First-principles data

We ran hybrid DFT (HSE06) on Fr2NaAlF6 (R-3m, no. 166) and found that its theoretical smallest direct band-gap energy Eg,dir is 8.49 eV, its theoretical band gap with SOC is 7.89 eV and its theoretical Eg^dir (with SOC) is 7.89 eV.

When Mg8Zn2Al (Immm, no. 71) is calculated with DFT (r2SCAN), the Zn 3d contribution to N(EF) in states per eV per Zn atom is 0.005 and the Al 3p contribution to N(EF) in states per eV per Al atom is 0.45.

We ran r²SCAN+rVV10 on BaAgTeF (P4/nmm) and found that its energy above the hull (EAH) is 0.0 meV per atom, its cohesive energy per atom is 4.41 eV per atom, its ρ is 6.65 g/cm³ and its formation energy per atom including spin-orbit coupling is -2.209 eV per atom.

We ran DFT (r2SCAN) on LaPdCu (P-6m2, no. 187) (remark: metallic, and in good metals electrons carry most of the heat) and found that its B/G ratio is 5.29, its P-wave velocity VP is 3.61 km s⁻¹, its S-wave velocity VS is 1.40 km s⁻¹, its Debye velocity is 1.59 km s⁻¹, its TD is 170 K and its minimum lattice thermal conductivity is 0.46 W/m-K.

We ran DFT (r2SCAN) on TbNiAl (P-62m, no. 189) and found that its zz component of the Al electric-field-gradient tensor in its principal axis system is -0.99 ×10²¹ V/m², its electric field gradient asymmetry η at the aluminum nucleus is 0.49, its unsigned quadrupole coupling constant (QCC) of Al is 3.50 MHz and its position of the highest-frequency peak in the aluminum NQR spectrum is 1.01 MHz.

We ran DFT (r2SCAN) on Zr2CuGeSi3 (Cmcm) and found that its E_f is -0.6 eV per atom.

When Na3Sr3Sb2As (P-62m, no. 189) is calculated with r²SCAN+rVV10, the unsigned quadrupole coupling constant (QCC) of Sr is 30.5 MHz, the position of the highest-frequency peak in the strontium NQR spectrum is 5.07 MHz, the zz component of the Sb electric-field-gradient tensor in its principal axis system is -2.57 ×10²¹ V/m², the electric field gradient asymmetry η at the antimony nucleus is 0.00, the unsigned quadrupole coupling constant (QCC) of Sb is 33.7 MHz and the position of the highest-frequency peak in the antimony NQR spectrum is 10.1 MHz.

We ran DFT (r2SCAN) on Mg3In2 (R-3m) and found that its L* is 93, its redness (a*) is 0.00, its CIELAB b* is -2 and its C* (CIELAB color) is 2.

When BaAuInAl2 (I4mm) is calculated with DFT (r2SCAN), the Ba 5d contribution to N(EF) in states per eV per Ba atom is 0.48, the Au 5d contribution to N(EF) in states per eV per Au atom is 0.072, the In 5s contribution to N(EF) in states per eV per In atom is 0.028, the In 5p contribution to N(EF) in states per eV per In atom is 0.35 and the Al 3p contribution to N(EF) in states per eV per Al atom is 0.34.

We ran DFT (r2SCAN) on TiV2Ga (Cmcm, no. 63) and found that its dNN(V–V) is 2.57 Å, its nearest-neighbour bond length d(V–Ga) is 2.60 Å and its nearest-neighbour bond length d(Ti–Ga) is 2.64 Å.

We ran DFT (r2SCAN) on Ba5H(BO3)3 (C222_1, no. 20) and found that its mh* (∥ a) is 3.6 m_0, its hole eff. mass (c direction) is 8.8 m_0 and its m*h,b is 10 m_0.

When CuMnCr4Se8 (F-43m, no. 216) is calculated with DFT (r2SCAN), the average Bader volume of Cu is 15.4 Å³, the average Bader volume of Mn is 14.7 Å³, the average Bader volume of Cr is 10.7 Å³ and the average Bader volume of Se is 27.2 Å³.

We ran DFT (r2SCAN) on Ba3Ag2N (C2/c, no. 15) and found that its zz component of the Ag electric-field-gradient tensor in its principal axis system is -7.70 ×10²¹ V/m², its electric field gradient asymmetry η at the silver nucleus is 0.77, its zz component of the N electric-field-gradient tensor in its principal axis system is 1.15 ×10²¹ V/m², its electric field gradient asymmetry η at the nitrogen nucleus is 0.99, its unsigned quadrupole coupling constant (QCC) of N is 0.570 MHz and its position of the highest-frequency peak in the nitrogen NQR spectrum is 0.569 MHz.

When NbNi (R-3m, no. 166) is calculated with DFT (r2SCAN), the theoretical energy band gap is 0.0 eV.

As measured, CoO (Fm-3m) has a density of 6.44 g/cm³ (single crystal, 298 K). We ran r²SCAN+U on zincblende cobalt(II) oxide and found that its energy above the hull (EAH) is 0.0 meV per atom and its ρ is 5.25 g/cm³.

We ran r²SCAN+rVV10 on SrInI2Br (Cmcm) and found that its nearest-neighbour bond length d(Sr–Br) is 3.02 Å, its nearest-neighbour bond length d(In–Br) is 3.24 Å and its nearest-neighbour bond length d(Sr–I) is 3.26 Å.

When Ga2AlCrS6 (C2/c) is calculated with DFT (r2SCAN), the relative change in magnetic moment per unit volumetric strain, (dM/M)/(dV/V) is 0.35 and the modulus of hydrostatic compression is 84.5 GPa.

We ran DFT (r2SCAN) on Sr2Pt3Ga4Al (P-4m2, no. 115) and found that its E_f is -0.8 eV per atom.

We ran DFT (r2SCAN) on Zr5GaSb2 (I4/mcm) and found that its real part of the dielectric function at 633 nm is 0.18 and its ε2 at 633 nm is 15.

We ran DFT (r2SCAN) on Hf2TiAuC (P4/mmm, no. 123) and found that its average interband ε₂ between 800 and 2500 nm is 16.

When TiNbAl2 (P4/mmm, no. 123) is calculated with DFT (r2SCAN) (remark: metallic, and in good metals electrons carry most of the heat), the κel at room temperature from the Wiedemann–Franz relation is 40 W/m-K, the B/G ratio is 1.93, the P-wave velocity VP is 6.86 km s⁻¹, the S-wave velocity VS is 3.80 km s⁻¹, the Debye velocity is 4.23 km s⁻¹, the TD is 497 K and the minimum lattice thermal conductivity is 1.3 W/m-K.

We ran r²SCAN+rVV10 on CsNaRuCl6 (C2, no. 5) and found that its energy above the hull (EAH) is 82 meV per atom, its cohesive energy per atom is 3.26 eV per atom and its ρ is 2.71 g/cm³.

When SrCuSi (P-6m2, no. 187) is calculated with DFT (r2SCAN), the zz component of the Sr electric-field-gradient tensor in its principal axis system is -4.95 ×10²¹ V/m², the electric field gradient asymmetry η at the strontium nucleus is 0.00, the unsigned quadrupole coupling constant (QCC) of Sr is 36.5 MHz, the position of the highest-frequency peak in the strontium NQR spectrum is 6.08 MHz, the zz component of the Cu electric-field-gradient tensor in its principal axis system is 3.41 ×10²¹ V/m² and the electric field gradient asymmetry η at the copper nucleus is 0.00.

When BaAu2Bi4 (P4_2/mnm, no. 136) is calculated with r²SCAN+rVV10, the ρ × λ (worst axis) is 30.3 ×10⁻¹⁶ Ω m².